Relaxed structures from a DFT study of atomic H adsorbed on Al-terminated γ-TiAl(110) precovered with 8.8 C per nm²

They can include metastable forms and reference structures, such as a clean host or a free molecule. Learned potentials proposed many of the starting structures, and made any amorphous part.

A slab (Al48C12HTi36), relaxed in rev-vdW-DF2 with the first 48 atoms held:
97
Lattice="12.1905 0 0 -4.0635 11.2331 0 0 0 22.5" pbc="T T F"
Al 0 1.404 6
Al 4.064 1.404 6
Al 8.127 1.404 6
Al 0 4.212 6
Al 4.064 4.212 6
Al 8.127 4.212 6
Al 0 7.021 6
Al 4.064 7.021 6
Al 8.127 7.021 6
Al 0 9.829 6
Al 4.064 9.829 6
Al 8.127 9.829 6
Ti 2.032 0 7.404
Ti 6.095 0 7.404
Ti 10.159 0 7.404
Ti 2.032 2.808 7.404
Ti 6.095 2.808 7.404
Ti 10.159 2.808 7.404
Ti -2.032 5.617 7.404
Ti 2.032 5.617 7.404
Ti 6.095 5.617 7.404
Ti -2.032 8.425 7.404
Ti 2.032 8.425 7.404
Ti 6.095 8.425 7.404
Al 0 1.404 8.808
Al 4.064 1.404 8.808
Al 8.127 1.404 8.808
Al 0 4.212 8.808
Al 4.064 4.212 8.808
Al 8.127 4.212 8.808
Al 0 7.021 8.808
Al 4.064 7.021 8.808
Al 8.127 7.021 8.808
Al 0 9.829 8.808
Al 4.064 9.829 8.808
Al 8.127 9.829 8.808
Ti 2.032 0 10.212
Ti 6.095 0 10.212
Ti 10.159 0 10.212
Ti 2.032 2.808 10.212
Ti 6.095 2.808 10.212
Ti 10.159 2.808 10.212
Ti -2.032 5.617 10.212
Ti 2.032 5.617 10.212
Ti 6.095 5.617 10.212
Ti -2.032 8.425 10.212
Ti 2.032 8.425 10.212
Ti 6.095 8.425 10.212
Al 8.094 4.104 11.442
Al 8.093 7.035 11.398
Al 8.099 9.89 11.4
Al -0.015 1.606 11.522
Al 4.103 1.294 11.644
Al 0.024 4.306 11.587
Al 8.214 1.302 11.691
Al 4.135 4.333 11.69
Al -0.112 7.012 11.671
Al 4.19 7.033 11.673
Al -0.116 9.833 11.708
Al 4.147 9.735 11.919
Ti 1.573 0.037 13.014
C 4.176 2.797 13.015
Ti 2.082 2.706 13.133
Ti 6.252 2.772 13.076
Ti 10.105 3.002 13.085
Ti 9.612 5.595 13.057
Ti 6.588 5.585 13.218
Ti 2.197 5.8 13.201
Ti -2.517 8.45 13.175
Ti 6.648 8.533 13.158
Ti 10.748 0.273 13.322
Ti 1.605 8.41 13.334
C 8.072 4.081 13.443
C 8.092 7.035 13.426
C 8.145 9.938 13.436
Ti 2.135 10.962 13.407
C 4.305 5.955 13.486
C -0.025 1.79 13.611
C 3.292 9.325 14.002
C 1.916 4.256 14.407
Al -0.369 6.563 14.352
Al -0.441 10.106 14.394
C 6.388 1.352 14.512
C -1.412 4.741 14.523
Al 4.265 7.622 14.544
C 2.623 0.74 14.635
Al 3.96 4.263 14.562
Al 4.401 1.617 14.726
Al 8.358 1.615 14.667
Al 0.127 3.559 14.823
Al 4.923 10.12 14.82
C 5.999 8.413 15.157
Al 8.844 4.319 15.339
Al 0.7 0.936 15.388
Al 7.675 7.088 15.445
Al 7.749 9.699 15.468
H 0.34 2.417 16.226

A slab (Al48C12HTi36), relaxed in rev-vdW-DF2 with the first 48 atoms held:
97
Lattice="12.1905 0 0 -4.0635 11.2331 0 0 0 22.5" pbc="T T F"
Al 0 1.404 6
Al 4.064 1.404 6
Al 8.127 1.404 6
Al 0 4.212 6
Al 4.064 4.212 6
Al 8.127 4.212 6
Al 0 7.021 6
Al 4.064 7.021 6
Al 8.127 7.021 6
Al 0 9.829 6
Al 4.064 9.829 6
Al 8.127 9.829 6
Ti 2.032 0 7.404
Ti 6.095 0 7.404
Ti 10.159 0 7.404
Ti 2.032 2.808 7.404
Ti 6.095 2.808 7.404
Ti 10.159 2.808 7.404
Ti -2.032 5.617 7.404
Ti 2.032 5.617 7.404
Ti 6.095 5.617 7.404
Ti -2.032 8.425 7.404
Ti 2.032 8.425 7.404
Ti 6.095 8.425 7.404
Al 0 1.404 8.808
Al 4.064 1.404 8.808
Al 8.127 1.404 8.808
Al 0 4.212 8.808
Al 4.064 4.212 8.808
Al 8.127 4.212 8.808
Al 0 7.021 8.808
Al 4.064 7.021 8.808
Al 8.127 7.021 8.808
Al 0 9.829 8.808
Al 4.064 9.829 8.808
Al 8.127 9.829 8.808
Ti 2.032 0 10.212
Ti 6.095 0 10.212
Ti 10.159 0 10.212
Ti 2.032 2.808 10.212
Ti 6.095 2.808 10.212
Ti 10.159 2.808 10.212
Ti -2.032 5.617 10.212
Ti 2.032 5.617 10.212
Ti 6.095 5.617 10.212
Ti -2.032 8.425 10.212
Ti 2.032 8.425 10.212
Ti 6.095 8.425 10.212
Al 8.084 4.1 11.441
Al 8.109 7.002 11.411
Al 8.094 9.874 11.395
Al -0.051 1.585 11.504
Al 0.015 4.303 11.585
Al 4.221 7.049 11.632
Al 4.05 1.307 11.674
Al 8.191 1.296 11.665
Al 4.137 4.351 11.723
Al 4.179 9.803 11.713
Al -0.14 7.025 11.815
Al -0.078 9.812 11.841
Ti 6.17 2.683 13.006
Ti 2.178 5.872 12.956
Ti 1.414 0.085 13.097
Ti 1.948 2.745 13.12
C 4.064 2.844 13.053
Ti 10.066 2.927 13.085
Ti 9.615 5.53 13.096
Ti 6.575 8.473 13.105
Ti 10.598 0.183 13.215
Ti 6.58 5.552 13.227
Ti -2.611 8.463 13.209
C 7.995 4.022 13.433
C 4.242 5.918 13.448
C 8.088 6.997 13.449
C 8.049 9.894 13.425
Ti 2.157 10.789 13.442
C -0.122 1.682 13.594
Ti 1.089 8.298 14.009
C 1.498 4.434 14.218
Al -0.071 5.893 14.427
C 2.906 9.083 14.368
C 6.235 1.286 14.463
Al -0.639 10.199 14.548
Al 8.22 1.53 14.627
Al 3.673 4.326 14.609
C -1.541 4.527 14.574
Al 4.15 7.512 14.6
C 2.534 0.792 14.673
Al 4.684 10.008 14.691
Al 4.299 1.726 14.777
Al -0.04 3.277 14.992
C 5.87 8.38 15.066
Al 8.72 4.194 15.344
Al 7.571 7.091 15.442
H 0.261 7.244 15.421
Al 7.574 9.717 15.442
Al 0.659 0.952 15.582

A slab (Al48C12HTi36), relaxed in rev-vdW-DF2 with the first 48 atoms held:
97
Lattice="12.1905 0 0 -4.0635 11.2331 0 0 0 22.5" pbc="T T F"
Al 0 1.404 6
Al 4.064 1.404 6
Al 8.127 1.404 6
Al 0 4.212 6
Al 4.064 4.212 6
Al 8.127 4.212 6
Al 0 7.021 6
Al 4.064 7.021 6
Al 8.127 7.021 6
Al 0 9.829 6
Al 4.064 9.829 6
Al 8.127 9.829 6
Ti 2.032 0 7.404
Ti 6.095 0 7.404
Ti 10.159 0 7.404
Ti 2.032 2.808 7.404
Ti 6.095 2.808 7.404
Ti 10.159 2.808 7.404
Ti -2.032 5.617 7.404
Ti 2.032 5.617 7.404
Ti 6.095 5.617 7.404
Ti -2.032 8.425 7.404
Ti 2.032 8.425 7.404
Ti 6.095 8.425 7.404
Al 0 1.404 8.808
Al 4.064 1.404 8.808
Al 8.127 1.404 8.808
Al 0 4.212 8.808
Al 4.064 4.212 8.808
Al 8.127 4.212 8.808
Al 0 7.021 8.808
Al 4.064 7.021 8.808
Al 8.127 7.021 8.808
Al 0 9.829 8.808
Al 4.064 9.829 8.808
Al 8.127 9.829 8.808
Ti 2.032 0 10.212
Ti 6.095 0 10.212
Ti 10.159 0 10.212
Ti 2.032 2.808 10.212
Ti 6.095 2.808 10.212
Ti 10.159 2.808 10.212
Ti -2.032 5.617 10.212
Ti 2.032 5.617 10.212
Ti 6.095 5.617 10.212
Ti -2.032 8.425 10.212
Ti 2.032 8.425 10.212
Ti 6.095 8.425 10.212
Al 8.092 4.101 11.434
Al 8.111 7.019 11.407
Al 8.103 9.879 11.399
Al -0.027 1.595 11.521
Al 0.018 4.306 11.579
Al 4.228 7.042 11.646
Al 4.07 1.33 11.667
Al 8.197 1.281 11.685
Al 4.16 4.34 11.717
Al -0.124 7.008 11.694
Al -0.128 9.846 11.724
Al 4.141 9.73 11.938
Ti 1.578 0.039 13.004
Ti 6.21 2.736 13.017
Ti 2.236 5.838 13.027
Ti 2.004 2.76 13.097
C 4.103 2.843 13.063
Ti 10.06 2.951 13.068
Ti 9.631 5.541 13.075
Ti 6.592 5.573 13.203
Ti -2.534 8.449 13.198
Ti 6.651 8.505 13.153
Ti 10.728 0.224 13.3
C 8.037 4.045 13.431
C 8.121 7.007 13.443
Ti 1.558 8.423 13.372
C 8.153 9.916 13.438
Ti 2.123 10.976 13.423
C 4.326 5.904 13.461
C -0.034 1.727 13.612
C 3.264 9.312 14.011
C 1.568 4.45 14.275
Al -0.053 6.08 14.336
Al -0.456 10.105 14.428
C 6.301 1.371 14.535
Al 4.245 7.595 14.504
C 2.624 0.721 14.639
Al 3.749 4.316 14.64
C -1.485 4.613 14.561
Al 8.28 1.599 14.675
Al 4.339 1.736 14.803
Al 4.909 10.092 14.813
Al 0.005 3.365 14.868
C 5.98 8.376 15.141
Al 8.773 4.268 15.343
Al 0.706 0.819 15.39
Al 7.637 7.036 15.45
Al 7.731 9.637 15.472
H 0.341 2.313 16.252

A slab (Al48C12HTi36), relaxed in rev-vdW-DF2 with the first 48 atoms held:
97
Lattice="12.1905 0 0 -4.0635 11.2331 0 0 0 22.5" pbc="T T F"
Al 0 1.404 6
Al 4.064 1.404 6
Al 8.127 1.404 6
Al 0 4.212 6
Al 4.064 4.212 6
Al 8.127 4.212 6
Al 0 7.021 6
Al 4.064 7.021 6
Al 8.127 7.021 6
Al 0 9.829 6
Al 4.064 9.829 6
Al 8.127 9.829 6
Ti 2.032 0 7.404
Ti 6.095 0 7.404
Ti 10.159 0 7.404
Ti 2.032 2.808 7.404
Ti 6.095 2.808 7.404
Ti 10.159 2.808 7.404
Ti -2.032 5.617 7.404
Ti 2.032 5.617 7.404
Ti 6.095 5.617 7.404
Ti -2.032 8.425 7.404
Ti 2.032 8.425 7.404
Ti 6.095 8.425 7.404
Al 0 1.404 8.808
Al 4.064 1.404 8.808
Al 8.127 1.404 8.808
Al 0 4.212 8.808
Al 4.064 4.212 8.808
Al 8.127 4.212 8.808
Al 0 7.021 8.808
Al 4.064 7.021 8.808
Al 8.127 7.021 8.808
Al 0 9.829 8.808
Al 4.064 9.829 8.808
Al 8.127 9.829 8.808
Ti 2.032 0 10.212
Ti 6.095 0 10.212
Ti 10.159 0 10.212
Ti 2.032 2.808 10.212
Ti 6.095 2.808 10.212
Ti 10.159 2.808 10.212
Ti -2.032 5.617 10.212
Ti 2.032 5.617 10.212
Ti 6.095 5.617 10.212
Ti -2.032 8.425 10.212
Ti 2.032 8.425 10.212
Ti 6.095 8.425 10.212
Al 8.059 4.087 11.43
Al 8.097 7.07 11.406
Al 8.124 9.91 11.44
Al -0.05 1.581 11.505
Al 4.093 1.29 11.628
Al 4.116 7.024 11.555
Al 8.206 1.293 11.673
Al 0.026 4.277 11.67
Al 4.13 4.337 11.72
Al -0.051 6.981 11.671
Al -0.042 9.808 11.718
Al 4.15 9.738 11.843
C 4.219 2.772 12.988
Ti 9.516 5.553 13.015
Ti 1.514 0.153 13.091
Ti 2.116 2.772 13.074
Ti 6.311 2.761 13.139
Ti 2.094 5.665 13.141
Ti 10.033 2.96 13.153
Ti 6.526 5.655 13.235
C 4.275 5.819 13.229
Ti 6.661 8.534 13.169
Ti -2.453 8.457 13.308
Ti 2.116 10.886 13.252
Ti 10.781 0.246 13.434
C 7.998 4.123 13.415
C 8.14 7.059 13.443
C 8.175 9.951 13.504
C 0.018 1.756 13.575
Ti 1.265 8.251 13.779
C 3.184 9.277 13.815
Al 4.005 7.477 14.308
Al -0.464 6.335 14.385
Al -0.446 10.225 14.411
C 6.362 1.257 14.483
Al 4.165 4.255 14.47
C -1.57 4.662 14.519
C -0.707 8.286 14.452
Al 0.174 3.713 14.622
C 2.655 0.738 14.696
Al 8.337 1.395 14.663
Al 4.422 1.633 14.716
H 2.295 6.882 14.686
Al 4.856 9.912 14.742
C 5.777 8.072 14.939
Al 8.678 4.367 15.319
Al 0.85 1.301 15.501
Al 7.561 7.178 15.467
Al 8.047 9.836 15.549

A slab (Al48C12HTi36), relaxed in rev-vdW-DF2 with the first 48 atoms held:
97
Lattice="12.1905 0 0 -4.0635 11.2331 0 0 0 22.5" pbc="T T F"
Al 0 1.404 6
Al 4.064 1.404 6
Al 8.127 1.404 6
Al 0 4.212 6
Al 4.064 4.212 6
Al 8.127 4.212 6
Al 0 7.021 6
Al 4.064 7.021 6
Al 8.127 7.021 6
Al 0 9.829 6
Al 4.064 9.829 6
Al 8.127 9.829 6
Ti 2.032 0 7.404
Ti 6.095 0 7.404
Ti 10.159 0 7.404
Ti 2.032 2.808 7.404
Ti 6.095 2.808 7.404
Ti 10.159 2.808 7.404
Ti -2.032 5.617 7.404
Ti 2.032 5.617 7.404
Ti 6.095 5.617 7.404
Ti -2.032 8.425 7.404
Ti 2.032 8.425 7.404
Ti 6.095 8.425 7.404
Al 0 1.404 8.808
Al 4.064 1.404 8.808
Al 8.127 1.404 8.808
Al 0 4.212 8.808
Al 4.064 4.212 8.808
Al 8.127 4.212 8.808
Al 0 7.021 8.808
Al 4.064 7.021 8.808
Al 8.127 7.021 8.808
Al 0 9.829 8.808
Al 4.064 9.829 8.808
Al 8.127 9.829 8.808
Ti 2.032 0 10.212
Ti 6.095 0 10.212
Ti 10.159 0 10.212
Ti 2.032 2.808 10.212
Ti 6.095 2.808 10.212
Ti 10.159 2.808 10.212
Ti -2.032 5.617 10.212
Ti 2.032 5.617 10.212
Ti 6.095 5.617 10.212
Ti -2.032 8.425 10.212
Ti 2.032 8.425 10.212
Ti 6.095 8.425 10.212
Al 8.078 4.094 11.423
Al 8.104 7.068 11.412
Al 8.117 9.9 11.431
Al -0.041 1.595 11.495
Al 4.092 1.293 11.621
Al 0.016 4.295 11.635
Al 4.15 7.014 11.635
Al 8.201 1.295 11.678
Al 4.137 4.352 11.693
Al -0.064 6.982 11.665
Al -0.06 9.821 11.721
Al 4.124 9.736 11.862
Ti 1.546 0.118 13.048
Ti 2.083 2.803 12.976
C 4.175 2.792 12.97
Ti 6.261 2.757 13.093
Ti 10.052 2.98 13.101
Ti 9.51 5.562 13.071
Ti 2.095 5.659 13.134
Ti 6.614 8.553 13.144
Ti 6.514 5.598 13.16
Ti 2.091 10.897 13.311
Ti 10.741 0.282 13.364
C 8.005 4.106 13.413
C 4.197 5.912 13.423
C 8.058 7.053 13.448
Ti -2.514 8.46 13.37
C 8.131 9.965 13.487
C -0.001 1.796 13.561
Ti 1.253 8.281 13.715
C 3.13 9.262 13.95
Al -0.38 6.31 14.435
C -0.719 8.252 14.423
C 6.319 1.297 14.477
Al 4.126 4.232 14.495
C -1.545 4.656 14.532
Al 4.163 7.592 14.452
Al -0.469 10.198 14.462
Al 0.177 3.666 14.6
C 2.591 0.7 14.721
Al 8.296 1.53 14.668
Al 4.348 1.643 14.715
Al 4.783 10.088 14.74
C 5.88 8.406 15.087
Al 8.712 4.258 15.336
Al 0.678 1.031 15.4
Al 7.534 7.097 15.448
Al 7.634 9.724 15.498
H 0.436 2.566 16.124

A slab (Al48C12Ti36), relaxed in rev-vdW-DF2 with the first 48 atoms held:
96
Lattice="12.1905 0 0 -4.0635 11.2331 0 0 0 22.5" pbc="T T F"
Al 0 1.404 6
Al 4.064 1.404 6
Al 8.127 1.404 6
Al 0 4.212 6
Al 4.064 4.212 6
Al 8.127 4.212 6
Al 0 7.021 6
Al 4.064 7.021 6
Al 8.127 7.021 6
Al 0 9.829 6
Al 4.064 9.829 6
Al 8.127 9.829 6
Ti 2.032 0 7.404
Ti 6.095 0 7.404
Ti 10.159 0 7.404
Ti 2.032 2.808 7.404
Ti 6.095 2.808 7.404
Ti 10.159 2.808 7.404
Ti -2.032 5.617 7.404
Ti 2.032 5.617 7.404
Ti 6.095 5.617 7.404
Ti -2.032 8.425 7.404
Ti 2.032 8.425 7.404
Ti 6.095 8.425 7.404
Al 0 1.404 8.808
Al 4.064 1.404 8.808
Al 8.127 1.404 8.808
Al 0 4.212 8.808
Al 4.064 4.212 8.808
Al 8.127 4.212 8.808
Al 0 7.021 8.808
Al 4.064 7.021 8.808
Al 8.127 7.021 8.808
Al 0 9.829 8.808
Al 4.064 9.829 8.808
Al 8.127 9.829 8.808
Ti 2.032 0 10.212
Ti 6.095 0 10.212
Ti 10.159 0 10.212
Ti 2.032 2.808 10.212
Ti 6.095 2.808 10.212
Ti 10.159 2.808 10.212
Ti -2.032 5.617 10.212
Ti 2.032 5.617 10.212
Ti 6.095 5.617 10.212
Ti -2.032 8.425 10.212
Ti 2.032 8.425 10.212
Ti 6.095 8.425 10.212
Al 8.095 4.098 11.444
Al 8.116 7.014 11.406
Al 8.113 9.891 11.401
Al -0.025 1.586 11.504
Al 0.016 4.311 11.578
Al 4.228 7.047 11.64
Al 4.055 1.332 11.678
Al 8.202 1.291 11.689
Al 4.159 4.341 11.716
Al -0.128 7.015 11.697
Al -0.135 9.851 11.726
Al 4.144 9.734 11.935
Ti 6.194 2.753 13.018
Ti 2.243 5.849 13.013
Ti 1.514 0.09 13.097
Ti 1.972 2.797 13.084
C 4.081 2.849 13.067
Ti 10.113 2.95 13.088
Ti 9.636 5.537 13.082
Ti 6.652 8.5 13.141
Ti 6.602 5.584 13.22
Ti -2.536 8.46 13.184
Ti 10.724 0.221 13.277
Ti 1.585 8.441 13.345
C 8.04 4.043 13.442
C 4.326 5.899 13.45
C 8.139 7.012 13.441
C 8.137 9.91 13.431
Ti 2.133 10.992 13.417
C -0.028 1.716 13.606
C 3.272 9.328 14.014
C 1.534 4.473 14.255
Al -0.037 6.026 14.318
Al -0.449 10.112 14.421
C 6.301 1.384 14.531
Al 4.241 7.595 14.49
Al 3.734 4.318 14.626
C -1.475 4.591 14.558
C 2.64 0.703 14.686
Al 8.278 1.625 14.666
Al 4.339 1.73 14.798
Al 4.926 10.094 14.818
Al 0.019 3.333 15.006
C 5.978 8.358 15.118
Al 8.782 4.276 15.349
Al 7.656 7.088 15.448
Al 7.725 9.717 15.46
Al 0.773 0.984 15.573
